DFT results

GaTeI (space group Pnnm), Sb on Te's site by the study of a defect (r2SCAN+rVV10, against HSE06's band edges, with one trapped carrier's self-interaction removed) => E_form (mid-gap Fermi level, growth conditions favoring the defect) 0.41 eV
AgSr2Li3Te4 (space group P-3m1) by r2SCAN+rVV10 => bulk modulus 35 GPa
Rb8WMo8Sb6TeO48 (space group P1), (-111) surface by DFT-r2SCAN => specific surface energy 0.6 J/m^2
Mn3N (space group Cmmm) by DFT-r2SCAN => bulk modulus 114 GPa
erlichmanite (OsS2), (111) facet by DFT-r2SCAN => specific surface energy 1.8 J/m^2
ScTiGe (space group P4/nmm), (001) surface by DFT-PBEsol => specific surface energy 1.0 J/m^2
Ti4InN5 (space group R-3m) by DFT-r2SCAN => formation energy per atom -1.5 eV per atom
TaThN3 (space group Pnma) by r2SCAN, quasi-harmonic to first order => mean linear thermal expansion coefficient at 300 K from r2SCAN 9.7 ppm/K, mean linear CTE (300–1000 K, r2SCAN) 10.6 ppm/K, thermodynamic Gruneisen parameter γ_th at T = 300 K from the r2SCAN meta-GGA 2.97, r2SCAN thermal pressure coefficient at 300 K 7.36 MPa/K